When Rb2Pd3Se4 (Fmmm) is calculated with r2SCAN, the density ρ is 5.41 g/cm^3, the E_compound − E_competing phases is -67 meV atom⁻¹ and the E_coh is 3.49 eV per atom.
When I2 Mn2 O1 (I4/mmm) is calculated with r2SCAN+U+rVV10, the density ρ is 5.05 g/cm^3 and the E_compound − E_competing phases is 106 meV atom⁻¹.
When O2 Si1 (C2/m) (no spin) is calculated with r2SCAN+rVV10, the density ρ is 2.36 g/cm^3 and the E_coh is 6.52 eV per atom. When O2 Si1 (amorphous, fused quartz glass) is measured, the density is 2.2 g/cm³ (293 K). When O2 Si1 (phase not stated) is measured, the cohesive energy is 445.8 kcal/mol (atomization enthalpy of polymeric solid).
We ran PBEsol on Ca1 Ni1 Sn1 (P4/nmm) and found that its density ρ is 5.51 g/cm^3 and its DOS at EF is 0.73 per eV per atom.